crystal; symmetry; functional; result
HfZr5N4; C2/m; r2SCAN meta-GGA; "principal EFG component Vzz at the Hf site -9.39 ×10²¹ V/m²; ηQ(Hf) 0.17; Hf quadrupolar coupling constant CQ (absolute value) 765 MHz; maximum hafnium nuclear quadrupole resonance (NQR) frequency 163 MHz"
rhombohedral In₁₅SnO₂₄; R3̄; r2SCAN meta-GGA; "orbital-resolved DOS at EF for In 5s (eV⁻¹ per In atom) 0.028; orbital-resolved DOS at EF for In 5p (eV⁻¹ per In atom) 0.014; orbital-resolved DOS at EF for Sn 5s (eV⁻¹ per Sn atom) 0.044; orbital-resolved DOS at EF for Sn 5p (eV⁻¹ per Sn atom) 0.007; orbital-resolved DOS at EF for O 2p (eV⁻¹ per O atom) 0.013"
Sr2NiRhIn4; Amm2; r2SCAN meta-GGA; "stiffness coefficient c44 29.0 GPa; stiffness coefficient c55 29.2 GPa; stiffness coefficient c66 52.4 GPa"
tetragonal GaPH₄Cl₄; I4₁/a; r2SCAN+rVV10; "conduction-band effective mass parallel to the ab plane 0.69 m0; effective electron mass in the c direction 0.43 m0"
SrRuIrSn2; P4/nmm; r2SCAN meta-GGA; "principal EFG component Vzz at the Sr site 0.22 ×10²¹ V/m²; ηQ(Sr) 0.00; Sr quadrupolar coupling constant CQ (absolute value) 1.61 MHz; maximum strontium nuclear quadrupole resonance (NQR) frequency 0.269 MHz; principal EFG component Vzz at the Ru site 6.82 ×10²¹ V/m²; ηQ(Ru) 0.00"
hexagonal Ti₄AuInN₂; P6̄m2; r2SCAN meta-GGA; (ρλ)_max (worst transport axis) 31.2 ×10⁻¹⁶ Ω m²
Pd3AgZn12; P4/mmm; r2SCAN meta-GGA; average volume per atom 14.1 Å^3/atom
C10H15ClCuN2O2S; P-1; r2SCAN+rVV10; E_f -0.24 eV/atom
tetragonal Ti₂MoAu; P4/mmm; r2SCAN meta-GGA; "titanium 3d occupation number per atom 2.8; occupied Ti 3d band center relative to the Fermi level -1.74 eV; molybdenum 4d occupation number per atom 5.6; occupied Mo 4d band center relative to the Fermi level -1.84 eV; gold 5d occupation number per atom 9.5; occupied Au 5d band center relative to the Fermi level -5.47 eV"
monoclinic K₃Eu(AsO₄)₂; P2₁/m; r2SCAN meta-GGA; net spin moment 0.43 μ_B/atom
orthorhombic PbLuCuSe₂S; Cmcm; r2SCAN meta-GGA; "principal EFG component Vzz at the Cu site 0.25 ×10²¹ V/m²; ηQ(Cu) 0.69; Cu quadrupolar coupling constant CQ (absolute value) 1.32 MHz; maximum copper nuclear quadrupole resonance (NQR) frequency 0.710 MHz; principal EFG component Vzz at the Se site 5.38 ×10²¹ V/m²; ηQ(Se) 0.80"
K2MnF5; C2/c; r2SCAN+U; electron effective mass 12.00 m0
monoclinic CsTl₅O₈; C2/m; HSE06 hybrid DFT; computed band gap 1.24 eV
monoclinic Sn₃SeS₃; P2₁/m; r2SCAN+rVV10; "mean Bader basin volume V_Bader of Sn 20.8 Å³; mean Bader basin volume V_Bader of Se 28.8 Å³; mean Bader basin volume V_Bader of S 30.1 Å³"
tetragonal Y₂Pd₂Pt₄Si; I4/mmm; r2SCAN meta-GGA; "reflectance at a wavelength of 450 nm 55 %; reflectance at a wavelength of 550 nm 57 %; reflectance at a wavelength of 633 nm 57 %; reflectance at a wavelength of 650 nm 57 %"
monoclinic Ba₄O₃F₂; C2/m; r2SCAN meta-GGA; "mean net atomic charge of Ba from Bader analysis 1.54 e; mean net atomic charge of O from Bader analysis -1.47 e; mean net atomic charge of F from Bader analysis -0.87 e"